Computed values

Within r2SCAN+rVV10//rev-vdW-DF2, SiH$_{4}$(a) → SiH$_{3}$(a) + H(a) on Ir(211) precovered with 1.6 hexafluoroacetylacetonato ligands/nm² (1.82 nm² cell, hfac: hexafluoroacetylacetonate) (remark: the same calculation in rev-vdW-DF2 missed its lab check on clean surfaces' barriers; it may split as it lands; the saddle is mainly another motion than the bond's breaking; a reactant or product has no intact minimum) is found to have an activation barrier from the adsorbed reactant of 0.07 eV.
Within r2SCAN+rVV10//rev-vdW-DF2, the dissociation step *SiH(CH$_{3}$)$_{3}$ → *SiH(CH$_{3}$)$_{2}$ + *CH$_{3}$ on Cl/Ru(0001) with 5.9 Cl atoms per nm² already on the surface (periodic surface cell of 1.02 square nanometres) (remark: the same calculation in rev-vdW-DF2 missed its lab check on clean surfaces' barriers; the barrier may be too high, as the path starts above the reactants' lowest state; only an estimate, as no saddle converged) is found to have an activation barrier from the adsorbed reactant of 0.59 eV.
the dissociation step *RhCl(CO)$_{2}$ → *RhCl(CO) + *CO on Zn/Rh(111) with 15.9 Zn atoms per nm² already on the surface (periodic surface cell of 1.01 square nanometres) was studied in rev-vdW-DF2 (remark: this method missed its lab check on clean surfaces' barriers; it may split as it lands), where its activation barrier from the adsorbed reactant equals 0.95 eV.
the dissociation of adsorbed H$_{2}$O$_{2}$ into adsorbed OOH and H on CO-precovered Mo(110) (12.5 CO per nm²) (periodic surface cell of 1.12 square nanometres) was studied in RPBE//rev-vdW-DF2 (remark: the barrier may be far too high, as the path may not begin at the reactant's lowest pose; only an estimate, as no saddle converged; a reactant or product has no intact minimum; the reactant is unbound in this method, so this means little), where its activation barrier from the adsorbed reactant equals 0.64 eV.